Computed values

A sheet of GST124 was studied in PBEsol, where its ionisation energy equals 4.8 eV. A sheet of WSSe (under an in-plane biaxial strain of -1.6%) was studied in PBEsol (remark: doubtful), where its ionisation energy equals 5.7 eV. A sheet of BiSbSeTe2 was studied in HSE06, where its ionisation energy equals 5.5 eV. Within r²SCAN+rVV10, a sheet of tungsten ditelluride is found to have an ionisation energy of 4.9 eV. Within PW91, a sheet of gallium(II) sulfide is found to have an ionisation energy of 6.3 eV. A sheet of zirconium diselenide (uniaxially strained by +1.2% along a shortest lattice vector) was studied in PBE0@PBE, where its ionisation energy equals 6.3 eV. A sheet of Hf2ZrS2Se4 (+1% biaxial strain in its plane) was studied in HSE06@PBE, where its ionisation energy equals 6.3 eV. Within r²SCAN, a sheet of Zr4S5Se3 (+0.8% biaxial strain in its plane) is found to have an ionisation energy of 6.3 eV. A sheet of Al2SeS (+6% biaxial strain in its plane) was studied in PBEsol, where its ionisation energy equals 5.7 eV. A sheet of ScBi3Se3Te3 was studied in r²SCAN (remark: doubtful), where its ionisation energy equals 6.1 eV. A sheet of GeSb2Se2Te2 was studied in PBE (remark: doubtful), where its ionisation energy equals 4.4 eV. Within PBEsol+D3(BJ), a sheet of copper indium diselenide is found to have an ionisation energy of 5.1 eV. A sheet of MoWTe4 (under an in-plane biaxial strain of +1.6%) was studied in r²SCAN, where its ionisation energy equals 5.0 eV. A sheet of HfSnS2Se2 was studied in HSE06 (remark: doubtful: the step to a band edge, which was taken from another method's bands, may not hold here), where its ionisation energy equals 6.5 eV. A sheet of TiPt2S2Se4 (+1% uniaxial strain along a shortest lattice vector) was studied in PBE (remark: doubtful), where its ionisation energy equals 5.6 eV. Within PBEsol, a sheet of GeBi2Te4 is found to have an ionisation energy of 5.1 eV. A sheet of gallium telluride was studied in PBE, where its ionisation energy equals 5.1 eV. Within PBE+D3(BJ), a sheet of BiSbTe3 is found to have an ionisation energy of 5.1 eV. Within PBEsol, a sheet of GeBiSbS4 (under an in-plane biaxial strain of +0.5%) (remark: doubtful) is found to have an ionisation energy of 5.8 eV. A sheet of TiZrS2Se2 (uniaxially strained by +0.5% along a shortest lattice vector) was studied in r²SCAN, where its ionisation energy equals 5.9 eV. Within BLYP, a sheet of GaInSe2 (under an in-plane biaxial strain of +2%) is found to have an ionisation energy of 5.5 eV. A sheet of In6TeSSe4 was studied in PBE (remark: doubtful), where its ionisation energy equals 5.8 eV. Within HSE06, a sheet of tungsten disulfide (under an in-plane biaxial strain of +2%) is found to have an ionisation energy of 6.0 eV. A sheet of SnCdSe2 was studied in PBEsol (remark: doubtful), where its ionisation energy equals 5.4 eV. A sheet of In2TaNbP4Br4 was studied in HSE06@PBE (remark: doubtful), where its ionisation energy equals 6.1 eV. Within PBE, a sheet of Hf2S3Se is found to have an ionisation energy of 6.2 eV. A sheet of BiSbSe3 was studied in r²SCAN, where its ionisation energy equals 5.7 eV. A sheet of SnGaSbS4 was studied in HSEsol (remark: doubtful), where its ionisation energy equals 5.4 eV. Within PBE, a sheet of SnSSe (remark: doubtful) is found to have an ionisation energy of 6.0 eV. A sheet of PbS was studied in PBE, where its ionisation energy equals 4.5 eV. Within r²SCAN, a sheet of Zr2SnS6 is found to have an ionisation energy of 7.0 eV. Within HSE06@PBE, a sheet of MoWS4 (uniaxial strain of +3% in the sheet plane, transverse to the shortest primitive vector) is found to have an ionisation energy of 6.0 eV.